isolated system of one neutral iron atom and one neutral xenon atom, different orbitals for different spins, lowest state found / scalar-relativistic r²SCAN / net number of unpaired spins (0.3 Å apart) 0.00 / net number of unpaired spins (0.35 Å apart) 4 / net number of unpaired spins (0.4 Å apart) 2 / net number of unpaired spins (0.45 Å apart) 0.00 / net number of unpaired spins (0.5 Å apart) 0.00 / net number of unpaired spins (0.6 Å apart) 0.00
isolated system of one neutral potassium atom and one neutral tellurium atom, different orbitals for different spins, lowest state found / scalar-relativistic LDA (remark: unlike r2SCAN's) / net number of unpaired spins (0.6 Å apart) 1
isolated system of one neutral barium atom and one neutral lanthanum atom, different orbitals for different spins, lowest state found / scalar-relativistic CCSD(T) (remark: unlike r2SCAN's) / net number of unpaired spins (1.5 Å apart) 3 / net number of unpaired spins (1.6 Å apart) 3 / net number of unpaired spins (2.4 Å apart) 1 / net number of unpaired spins (2.6 Å apart) 1 / net number of unpaired spins (2.8 Å apart) 3
isolated system of one neutral lithium atom and one neutral cesium atom, different orbitals for different spins, lowest state found / scalar-relativistic ωB97M-V (remark: unlike r2SCAN's) / net number of unpaired spins (0.125 Å apart) 0.00 / net number of unpaired spins (0.4 Å apart) 0.00 / net number of unpaired spins (0.9 Å apart) 0.00 / net number of unpaired spins (1 Å apart) 0.00 / net number of unpaired spins (1.1 Å apart) 0.00 / net number of unpaired spins (1.2 Å apart) 0.00
isolated system of one neutral tellurium atom and one neutral bismuth atom, different orbitals for different spins, lowest state found / scalar-relativistic r²SCAN / net number of unpaired spins (1.5 Å apart) 1 / net number of unpaired spins (1.6 Å apart) 1 / net number of unpaired spins (1.8 Å apart) 1 / net number of unpaired spins (2 Å apart) 1 / net number of unpaired spins (2.2 Å apart) 1 / net number of unpaired spins (2.4 Å apart) 1
isolated system of one neutral nitrogen atom and one neutral bromine atom, different orbitals for different spins, lowest state found / scalar-relativistic r²SCAN / net number of unpaired spins (0.45 Å apart) 2 / net number of unpaired spins (0.5 Å apart) 0.00 / net number of unpaired spins (0.6 Å apart) 2 / net number of unpaired spins (0.7 Å apart) 2 / net number of unpaired spins (0.8 Å apart) 2 / net number of unpaired spins (0.9 Å apart) 2
isolated system of one neutral manganese atom and one neutral thallium atom, different orbitals for different spins, lowest state found / scalar-relativistic r²SCAN / net number of unpaired spins (0.3 Å apart) 2 / net number of unpaired spins (0.35 Å apart) 0.00 / net number of unpaired spins (0.4 Å apart) 0.00 / net number of unpaired spins (0.45 Å apart) 0.00 / net number of unpaired spins (0.6 Å apart) 0.00 / net number of unpaired spins (0.7 Å apart) 0.00
isolated system of one neutral manganese atom and one neutral strontium atom, different orbitals for different spins, lowest state found / scalar-relativistic MP2 (remark: less sure, as one determinant describes the pair poorly; unlike r2SCAN's) / net number of unpaired spins (2.2 Å apart) 5 / net number of unpaired spins (2.4 Å apart) 7 / net number of unpaired spins (2.6 Å apart) 7
isolated system of one neutral magnesium atom and one neutral zinc atom, different orbitals for different spins, lowest state found / scalar-relativistic CCSD(T) (remark: unlike r2SCAN's) / net number of unpaired spins (1.6 Å apart) 0.00
an isolated pair of neutral P and Se atoms, lowest electronic state found, spin-unrestricted / scalar-relativistic Hartree-Fock (remark: unlike r2SCAN's) / net number of unpaired spins (0.3 Å apart) 5
isolated system of one neutral phosphorus atom and one neutral rhenium atom, different orbitals for different spins, lowest state found / scalar-relativistic LDA (remark: unlike r2SCAN's) / net number of unpaired spins (1.8 Å apart) 2
an isolated pair of neutral Rh and W atoms, lowest electronic state found, spin-unrestricted / scalar-relativistic r²SCAN / net number of unpaired spins (1 Å apart) 3 / net number of unpaired spins (1.1 Å apart) 3 / net number of unpaired spins (1.2 Å apart) 3 / net number of unpaired spins (1.3 Å apart) 3 / net number of unpaired spins (1.4 Å apart) 3 / net number of unpaired spins (1.5 Å apart) 3
isolated system of one neutral titanium atom and one neutral iridium atom, different orbitals for different spins, lowest state found / scalar-relativistic r²SCAN / net number of unpaired spins (0.3 Å apart) 5 / net number of unpaired spins (0.35 Å apart) 1 / net number of unpaired spins (0.4 Å apart) 1 / net number of unpaired spins (0.45 Å apart) 3 / net number of unpaired spins (0.5 Å apart) 3 / net number of unpaired spins (0.6 Å apart) 3
isolated system of one neutral boron atom and one neutral zirconium atom, different orbitals for different spins, lowest state found / scalar-relativistic r²SCAN / net number of unpaired spins (0.125 Å apart) 3 / net number of unpaired spins (0.15 Å apart) 3 / net number of unpaired spins (0.2 Å apart) 3 / net number of unpaired spins (0.25 Å apart) 3 / net number of unpaired spins (0.3 Å apart) 3 / net number of unpaired spins (0.35 Å apart) 3
isolated system of one neutral iron atom and one neutral rubidium atom, different orbitals for different spins, lowest state found / scalar-relativistic r²SCAN (remark: spin-contaminated, so the true ground state's may differ) / net number of unpaired spins (2.6 Å apart) 3
an isolated pair of neutral Se and Nb atoms, lowest electronic state found, spin-unrestricted / scalar-relativistic LDA (remark: unlike r2SCAN's) / net number of unpaired spins (1.2 Å apart) 1
isolated system of one neutral zirconium atom and one neutral antimony atom, different orbitals for different spins, lowest state found / scalar-relativistic ωB97M-V (remark: unlike r2SCAN's) / net number of unpaired spins (0.35 Å apart) 1 / net number of unpaired spins (1.8 Å apart) 1
isolated system of one neutral fluorine atom and one neutral hafnium atom, different orbitals for different spins, lowest state found / scalar-relativistic CCSD(T) (remark: unlike r2SCAN's) / net number of unpaired spins (0.8 Å apart) 3
isolated system of one neutral krypton atom and one neutral bismuth atom, different orbitals for different spins, lowest state found / scalar-relativistic ωB97M-V (remark: unlike r2SCAN's) / net number of unpaired spins (0.6 Å apart) 3 / net number of unpaired spins (2.6 Å apart) 1
isolated system of one neutral potassium atom and one neutral iron atom, different orbitals for different spins, lowest state found / scalar-relativistic r²SCAN / net number of unpaired spins (0.2 Å apart) 1 / net number of unpaired spins (0.25 Å apart) 1 / net number of unpaired spins (0.3 Å apart) 1 / net number of unpaired spins (0.35 Å apart) 1 / net number of unpaired spins (0.4 Å apart) 1 / net number of unpaired spins (0.45 Å apart) 1
isolated system of one neutral yttrium atom and one neutral niobium atom, different orbitals for different spins, lowest state found / scalar-relativistic LDA (remark: unlike r2SCAN's) / net number of unpaired spins (0.3 Å apart) 2 / net number of unpaired spins (0.4 Å apart) 0.00 / net number of unpaired spins (1.3 Å apart) 2 / net number of unpaired spins (1.4 Å apart) 2 / net number of unpaired spins (1.5 Å apart) 2 / net number of unpaired spins (1.6 Å apart) 2
an isolated pair of neutral Mo and Te atoms, lowest electronic state found, spin-unrestricted / scalar-relativistic r²SCAN (remark: spin-contaminated, so the true ground state's may differ) / net number of unpaired spins (0.45 Å apart) 2 / net number of unpaired spins (1.5 Å apart) 0.00 / net number of unpaired spins (1.6 Å apart) 0.00 / net number of unpaired spins (2.4 Å apart) 4
an isolated pair of neutral Ge and Y atoms, lowest electronic state found, spin-unrestricted / scalar-relativistic r²SCAN / net number of unpaired spins (0.8 Å apart) 1 / net number of unpaired spins (0.9 Å apart) 1 / net number of unpaired spins (1 Å apart) 1 / net number of unpaired spins (1.1 Å apart) 1 / net number of unpaired spins (1.2 Å apart) 1 / net number of unpaired spins (1.3 Å apart) 1
an isolated pair of neutral Y and Cs atoms, lowest electronic state found, spin-unrestricted / scalar-relativistic PBE0 (remark: unlike r2SCAN's) / net number of unpaired spins (0.6 Å apart) 2 / net number of unpaired spins (1.5 Å apart) 2 / net number of unpaired spins (1.6 Å apart) 2
an isolated pair of neutral Be and Hg atoms, lowest electronic state found, spin-unrestricted / scalar-relativistic r²SCAN / net number of unpaired spins (0.15 Å apart) 2 / net number of unpaired spins (0.2 Å apart) 2 / net number of unpaired spins (0.25 Å apart) 2 / net number of unpaired spins (0.3 Å apart) 2 / net number of unpaired spins (0.35 Å apart) 2 / net number of unpaired spins (0.4 Å apart) 2
an isolated pair of neutral Ge and In atoms, lowest electronic state found, spin-unrestricted / scalar-relativistic ωB97M-V (remark: unlike r2SCAN's) / net number of unpaired spins (0.35 Å apart) 3
an isolated pair of neutral Cl and Rb atoms, lowest electronic state found, spin-unrestricted / scalar-relativistic r²SCAN / net number of unpaired spins (1.1 Å apart) 2 / net number of unpaired spins (1.2 Å apart) 0.00 / net number of unpaired spins (1.3 Å apart) 0.00 / net number of unpaired spins (1.4 Å apart) 2 / net number of unpaired spins (1.5 Å apart) 2 / net number of unpaired spins (1.6 Å apart) 0.00
isolated system of one neutral arsenic atom and one neutral palladium atom, different orbitals for different spins, lowest state found / scalar-relativistic r²SCAN / net number of unpaired spins (0.35 Å apart) 1 / net number of unpaired spins (0.4 Å apart) 1 / net number of unpaired spins (0.45 Å apart) 1 / net number of unpaired spins (0.5 Å apart) 1 / net number of unpaired spins (0.6 Å apart) 1 / net number of unpaired spins (0.7 Å apart) 1
isolated system of one neutral potassium atom and one neutral zirconium atom, different orbitals for different spins, lowest state found / scalar-relativistic CCSD(T) (remark: unlike r2SCAN's) / net number of unpaired spins (1.2 Å apart) 3
isolated system of one neutral strontium atom and one neutral ruthenium atom, different orbitals for different spins, lowest state found / scalar-relativistic Hartree-Fock (remark: unlike r2SCAN's) / net number of unpaired spins (0.7 Å apart) 2 / net number of unpaired spins (1.8 Å apart) 2
isolated system of one neutral beryllium atom and one neutral nickel atom, different orbitals for different spins, lowest state found / scalar-relativistic LDA (remark: unlike r2SCAN's) / net number of unpaired spins (0.2 Å apart) 0.00 / net number of unpaired spins (0.25 Å apart) 0.00 / net number of unpaired spins (0.3 Å apart) 0.00 / net number of unpaired spins (0.35 Å apart) 0.00 / net number of unpaired spins (0.4 Å apart) 0.00 / net number of unpaired spins (0.45 Å apart) 0.00
an isolated pair of neutral Li and Y atoms, lowest electronic state found, spin-unrestricted / scalar-relativistic r²SCAN (remark: spin-contaminated, so the true ground state's may differ) / net number of unpaired spins (2 Å apart) 2 / net number of unpaired spins (2.2 Å apart) 2 / net number of unpaired spins (2.4 Å apart) 2